First-principles data

r2SCAN meta-GGA gives MgRuGa2 [P21/c] a shear modulus of 47.0 GPa, a Young's modulus of 123 GPa, a Poisson's ratio of 0.30, a theoretical density of 6.68 g cm⁻³, a bulk modulus of 102 GPa and a universal anisotropy factor A_U of 0.46.